Computed values

When the etch step (*Si)3Si• + CF4(g) → (*Si)3SiF + CF3(g) (the dangling bond taking F from CF4) on Si(111):H (1 H per top Si) (1.15 nm² cell) is calculated with r²SCAN+rVV10, the Si-F distance at the transition state (a bond that the reaction forms) is 2.04 Å, the F-C distance at the transition state (a bond that the reaction breaks) is 1.70 Å and the lower bound on the transition state's imaginary frequency is 680 cm-1.
When the removal of one bromine atom from an isolated GaFBr₂ molecule to leave GaFBr is calculated with CCSD(T)//ωB97X-D3(BJ) (remark: not checked against measurements), the bond dissociation energy at 0 K is 3.55 eV.
When 3-atom Ag nucleus on an Ir(111) substrate (unreacted with the surface) is calculated with DFT-PBEsol (remark: the same calculation in r2SCAN+rVV10 missed its lab check), the energy of the heaped or upright form less the flat-lying form is 1.20 eV.
When an O atom (neighbours Ga at 1.82 Å (which has 5 O), Zn at 1.93 Å (4 O), In at 2.11 Å (5 O); 2.78 Å from the defect) at an O vacancy (charge +2; the missing O was bonded to 2 In and 1 Zn; nearest metals In at 2.6 Å, In at 2.6 Å, Zn at 2.9 Å, Ga at 3.1 Å and In at 3.5 Å) in amorphous In-Ga-Zn oxide (In:Ga:Zn = 3:1:1) is calculated with DFT-r2SCAN (remark: such values missed their lab check; a learned potential made the glass; includes a lasting rearrangement of the glass), the quadrupole coupling C_Q of ¹⁷O is 4.98 MHz and the field-gradient asymmetry η is 0.66.